Calculated properties

Crystal  Space group  System  Theory  Result
(100) tetragonal YTiGe surface  I4/mmm  d_slab = 8.0 Å  r2SCAN+rVV10  average DOS within approximately ±0.2 eV of the Fermi level 0.554 states/eV per atom; degree of spin polarisation around EF 37.77 %; largest local magnetic moment (spin contribution) 1.544 μB
SrMg2H6  P-31m  -  TASK  calculated E_gap 5.0 eV
tetragonal ordered In0.8Al0.2P  I-4m2  -  r2SCAN+D4  hole effective mass (harmonic mean over directions) 0.223 m_0
WTiSiGe3  C2  neutral W vacancy, 36-atom cell  HSE06  average DOS within approximately ±0.4 eV of the Fermi level 0.291 states/eV per atom